## hexagonal SrCaPt$_6$Al$_4$ (P6/mmm, #191)
PET-MAD-S 1.6 (machine-learned potential) results
elastic constant C44: 73.42 GPa
Poisson's ratio (Hill average): 0.243
longitudinal speed of sound in a polycrystal: 4.664 km/s
transverse speed of sound in a polycrystal: 2.717 km/s
elastic Debye temperature: 342.4 K

## rhombohedral Mg$_3$HgS$_2$Se$_2$ (R3m, #160)
SevenNet-0 (machine-learned potential) results
elastic constant C44: 13.04 GPa
Poisson's ratio (Hill average): 0.357
longitudinal speed of sound in a polycrystal: 4.152 km/s
transverse speed of sound in a polycrystal: 1.959 km/s
elastic Debye temperature: 221.5 K

## trigonal InAl$_5$SbAs$_5$ (P3m1, #156)
SevenNet-0 (machine-learned potential) results
elastic constant C44: 21.09 GPa
Poisson's ratio (Hill average): 0.317
Vickers hardness (empirical estimate): 3.683 GPa
longitudinal speed of sound in a polycrystal: 4.750 km/s
transverse speed of sound in a polycrystal: 2.461 km/s
elastic Debye temperature: 278.1 K

## rhombohedral V$_2$Mn$_3$CoSn$_2$ (R3m, #160)
DFT (r2SCAN) results
elastic constant C44: 109.3 GPa
Poisson's ratio (Hill average): 0.279
longitudinal speed of sound in a polycrystal: 6.414 km/s
transverse speed of sound in a polycrystal: 3.549 km/s
elastic Debye temperature: 498.9 K